Fe3PdNi6 (No. 11), (001) slab, 8.2 Å film by PBEsol → surface energy 2.4 J/m2
SrZnGa2Sn (Imm2), neutral Sn interstitial, 25-atom cell, from the pure elements by PBEsol → defect formation energy 2.9 eV
La2Ru2GeSi (No. 99) by TPSS → density of states within about 0.4 eV of the Fermi level 0.687 states/eV per atom
CrMnAs (No. 129), Zn substitutional on Mn, 1 in 8 by PBEsol → substitution energy 0.6 eV
CuAlSeTe (No. 9) by r2SCAN → hole mass (harmonic mean over directions) 0.357 m_e, shear modulus (Hill average) 29.23 GPa, Young's modulus (Hill average) 75.94 GPa, Poisson's ratio (Hill average) 0.299, longitudinal speed of sound in a polycrystal 4.488 km/s, transverse speed of sound in a polycrystal 2.403 km/s
Mg3BN3 (No. 123), Ni substitutional on B, 1 in 4 by r2SCAN → lattice constant a 3.083 Å, lattice constant c 7.947 Å, mean distance from the doped site to its 2 nearest neighbours 1.719 Å, change in volume per atom 1.234 %
CaPtSn (No. 189) by PET-OMat-S (machine-learned potential) → bulk modulus 78 GPa
Pd2In3 (No. 164), Fe substitutional on Pd, 1 in 12 by optB88-vdW (remark: doubtful: it includes the strain energy of another functional's geometry) → substitution energy 1.7 eV